Simulation summary

GGA-PBE predicts that ScBi3O4Se2 in Amm2 (remark: doubtful: the cell and its end members may not have kept one structure) has an energy of mixing from Bi2O2Se and Sc2O2Se in the I4/mmm structure of 25.94 meV/atom.